When the (02-21) surface of Li3La(CN2)3 (space group R3c) is calculated with r2SCAN, the surface energy is 0.43 J m⁻².
When the (91-2) surface of zinc gallium hafnium nitride ZnGa5HfN7 (space group Cm) is calculated with r2SCAN, the surface energy is 1.86 J m⁻².
We ran r2SCAN on MgZrN2 (space group R3m) and found that its shear modulus μ is 65 GPa and its Young's modulus is 173 GPa.
We ran r2SCAN+rVV10 on Cl3HfI3Mg (space group R3) and found that its shear modulus μ is 8 GPa and its Young's modulus is 21 GPa.
We ran r2SCAN on the (10-11) surface of Sc-Ga-Al compound ScGa3Al2 (space group P-3m1) and found that its surface energy is 0.97 J m⁻².
We ran HSEsol on the barium indium oxide BaIn4O7 (space group Cmcm) and found that its magnetic moment is 0.00 μ_B/atom.
When tetrataenite (FeNi) is calculated with r2SCAN, the shear modulus μ is 83 GPa and the Young's modulus is 219 GPa.
We ran r2SCAN+rVV10 on the (111) surface of radium zinc oxide RaZn3O4 (space group P2/c) and found that its ionisation potential from a semi-local functional is 4.74 eV and its electron affinity (semilocal DFT) is 2.88 eV.
When CuPS (space group Pnma) is calculated with HSE06, the calculated direct band gap is 0.71 eV.
We ran r2SCAN on the (10-1) surface of Li12Mo6O23Se (space group P1) and found that its surface energy is 0.41 J m⁻².
We ran r2SCAN on Mg2Ti3O8 (space group P63mc) and found that its formation enthalpy is -3.21 eV atom⁻¹.
When the (103) surface of strontium zinc silicide SrZn2Si2 (space group I4/mmm) is calculated with r2SCAN, the surface energy is 0.77 J m⁻².
We ran r2SCAN on the (101) surface of Ag8BeCa3O48V16 (space group P1) (remark: perhaps lowered by a distortion) and found that its surface energy is 0.62 J m⁻².
When Ag23CdO32Sb7Tc (space group C2) is calculated with HSE06, the calculated electronic band gap is 0.68 eV.
When the magnesium cadmium zinc sulfide Mg2CdZn2S5 (space group P21) is calculated with HSE06 with spin-orbit coupling where it matters, at 300 K, the hole density-of-states effective mass (HSE06) is 1.93 m_e.
We ran r2SCAN+rVV10 on the strontium gold fluoride SrAu2F8 (space group P2/c) and found that its bulk elastic modulus is 33 GPa.
When Ag7MnGaSn3Te4Se8 (space group P1) is calculated with r2SCAN+rVV10, the bulk elastic modulus is 29 GPa.
When a neutral C vacancy in UZrC2 (space group Fd-3m) is calculated with r2SCAN, the change in net magnetic moment per vacancy is -2.8 μ_B.
We ran r2SCAN on Lu2O2Se (space group P-3m1) and found that its average volume per atom is 16.2 Å³/atom.
When Ge4Li7NaS8Se8Zn4 (space group P1) is calculated with HSE06, the calculated band gap including spin-orbit coupling is 2.91 eV.
When the manganese rhodium telluride Mn9Rh2Te9 (space group P-3) is calculated with r2SCAN, the average volume per atom is 23.2 Å³/atom.
We ran r2SCAN+U+rVV10 on Al2As2Cs2Ni5O14 (space group P-1) and found that its formation enthalpy is -1.85 eV atom⁻¹.
We ran derived from a search for surface states (r2SCAN) on O9Si4Sr (space group P321) (remark: may differ on a face or cut of like energy; a learned potential puts a cut that couldn't be used 0.22 J/m² lower) and found that its semilocal Eg(surface)/Eg(bulk) is 85 %.
When ordered Mg0.2Zn0.8O (space group P21) is calculated with r2SCAN+rVV10, the average volume per atom is 11.7 Å³/atom.